Simulation summary

At the HSE level, Ga2Al4N3P3 (P3m1, no. 156) shows an atomic volume of 15.1 A^3/atom.
At the HSE06+D3(BJ) level, Ge3S4Te2 (P3m1, no. 156) (remark: doubtful: it includes the strain energy of another functional's geometry) shows a formation energy per atom of -0.16 eV per atom.
According to TASK, MoInF6 (Fm-3m, no. 225) has a magnetic moment per atom of 0.38 μ_B/atom.
According to r²SCAN, TaMo3 (Fm-3m, no. 225) has an average DOS within approximately ±0.2 eV of the Fermi level of 0.463 states/eV per atom, a mean carrier speed at the Fermi energy of 7.386 10⁵ m/s, a G_VRH of 111.0 GPa, a Young's modulus (Voigt–Reuss–Hill average) of 291.1 GPa, an elastic stiffness coefficient c11 of 459.3 GPa and an elastic stiffness coefficient c12 of 157.5 GPa.
According to r2SCAN+rVV10, PbIn2O4 (R-3m, no. 166) has a mass density of 7.438 g/cc, an avg. NN distance rNN of 2.125 Å, a lattice parameter a of 3.718 Å, a lattice constant c of 28.02 Å and an average distance from the Pb site to its 6 nearest neighbors of 2.532 Å.
At the LDA+U level, EuCo4P3 (P4/mmm) shows an atomic volume of 13.3 A^3/atom.
At the PET-OMAD-S (machine-learned potential) level, ordered CdS0.5Se0.5 (P4/mmm, no. 123) shows a formation energy per atom of -0.49 eV per atom.
According to vdW-DF2, BeHg3S4 (P-43m, no. 215) has a bulk modulus B of 49 GPa.
According to SOGGA11, PbGe2SSe2 (P3m1, no. 156) has a formation energy per atom of -0.24 eV per atom.
At the GGA-PBEsol level, Cs2SnClBr5 (I4mm, no. 107) (remark: without LO-TO splitting) shows a top zone-centre optical mode of 270 cm⁻¹.
According to mBJ, In2SnSi3O11 (P1, no. 1) (remark: doubtful) has a mh* (harmonic average over directions) of 6.121 m_e.
At the PBEsol+SOC level, MgTaCo4Ga2 (P4/mmm, no. 123) shows an average DOS within approximately ±0.2 eV of the Fermi level of 0.628 states/eV per atom, a highest spin moment of any atom of 0.308 μ_B and a magnitude of the largest atomic orbital magnetic moment of 0.014 μ_B.
According to BEEF-vdW, Ti5ZnCd2 (I4/mmm, no. 139) has an average DOS within approximately ±0.2 eV of the Fermi level of 1.096 states/eV per atom.
At the GGA-PBEsol level, Hg2SnSiP4 (I-4, no. 82) shows a G_VRH of 35.51 GPa, a Young's modulus (Voigt–Reuss–Hill average) of 91.90 GPa, an elastic stiffness coefficient c11 of 106.8 GPa, an elastic stiffness coefficient c12 of 57.01 GPa and an elastic stiffness coefficient c13 of 59.97 GPa.
According to DD-RSH-CAM, zirconium trisulphide (P21/m, no. 11) (+2.25% shear deformation between [001] and [010]) has a computed minimum direct energy gap of 2.220 eV. In experiments on unstrained ZrS3 (ZrSe3 type, P21/m), the smallest direct gap is 2.57 eV (single crystal, E perpendicular to b, optical absorption).
According to GGA-PBEsol, HgMg2Zn2SeTe4 (Cm, no. 8) (+1% equibiaxial strain in (010)) has an E(ε) − E(0) of 1.353 meV per atom and a half-trace of the in-plane stress tensor (compression negative) of 0.756 GPa.
According to GGA-PBEsol, UPb (P4/mmm, no. 123) has a lattice parameter a of 3.192 Å, a lattice constant c of 4.937 Å, a mass density of 14.69 g/cc and an avg. NN distance rNN of 3.192 Å. In the lab, UPb (tetragonal, related to α-ThSi2, I41/amd) shows a density of 13.27 g/cm³ (X-ray density, X-ray powder diffraction).
According to EV93, Cs2KInCl4 (Cm) has a computed minimum direct energy gap of 3.431 eV.
At the rev-vdW-DF2 level, B1 zinc monoxide shows a mass density of 6.764 g/cc and a lattice parameter a of 4.307 Å. When it is measured, the density is 6.91 g/cm³ (rock salt) and a = 4.275 Å (rocksalt, high-pressure phase, zero-pressure cell, X-ray diffraction).
At the AM05 level, Ti4AlC2S (P-6m2) shows a computed bandgap energy of 0.00 eV.
According to r2SCAN+D3(BJ), C3H5N9 (P-1) (+1.5% biaxial strain in the (001) plane) has an electron effective mass m* of 2.40 m_e.
At the PET-OMat-S (machine-learned potential) level, Rh2AlInO8 (P-1, no. 2) (remark: without LO-TO splitting) shows a top zone-centre optical mode of 687 cm⁻¹.
At the r2SCAN+D3(BJ) level, Au2ClF3 (C2) (C2 order with 50% unlike pairs) shows an average DOS within approximately ±0.4 eV of the Fermi level of 0.385 states/eV per atom.
According to GGA-PBEsol, Sc4AuAg2Al (R-3m, no. 166) has a bulk modulus B of 95 GPa.
According to BEEF-vdW, PtPd2Ni6 (C2/m, no. 12) has an average DOS within approximately ±0.2 eV of the Fermi level of 1.538 states/eV per atom, a spin polarisation in the vicinity of the Fermi level of -75.61 % and a highest spin moment of any atom of 0.734 μ_B.
According to r²SCAN, NbGa (Pnma, no. 62) has a mass density of 8.162 g/cc, an avg. NN distance rNN of 2.561 Å, a lattice parameter a of 6.739 Å, a b-axis length of 3.741 Å, a lattice constant c of 5.249 Å and an average distance from the Ga site to its 2 nearest neighbors of 2.472 Å.
At the PET-OMat-S (machine-learned potential) level, NiRh7Pd2 (C2, no. 5) (+1.6% equibiaxial strain in (001)) shows an E(ε) − E(0) of 9.217 meV per atom and a half-trace of the in-plane stress tensor (compression negative) of 6.338 GPa.
According to r2SCAN+rVV10, Co3PdSe4S4 (C2/m, no. 12) has an average distance from the Pd site to its 6 nearest neighbors of 2.420 Å.
At the WC level, Li2HCl (R-3m, no. 166) shows an electron effective mass m* of 0.46 m_e.
At the r²SCAN level, Nb6Cr5Ni (Immm) shows a bulk modulus B of 211 GPa.
According to r2SCAN+rVV10, hcp elemental iron (P63/mmc, no. 194) has an average DOS within approximately ±0.2 eV of the Fermi level of 1.125 states/eV per atom and a mean carrier speed at the Fermi energy of 3.794 10⁵ m/s.
According to MACE-MPA-0 (machine-learned potential), ZnPtO3 (Cmmm, no. 65) has an atomic volume of 11.5 A^3/atom.